First-principles data

Calculations on cesium auride (Pm$\bar{3}$m, no. 221) (-1.5% uniaxial strain parallel to [111]) with r2SCAN meta-GGA yield an electron effective mass of 0.21 electron masses. With DFT-LDA, we obtain for Ge$_7$Si$_5$ (R3, no. 146) (remark: doubtful: the gap is so narrow that the bands may be inverted) an electron effective mass of 0.27 electron masses.